PdPt2B [Cmcm]; r2SCAN; Pd 4d partial density of states at the Fermi level per eV per Pd atom: 0.46; Pt 5d partial density of states at the Fermi level per eV per Pt atom: 0.39; B 2p partial density of states at the Fermi level per eV per B atom: 0.15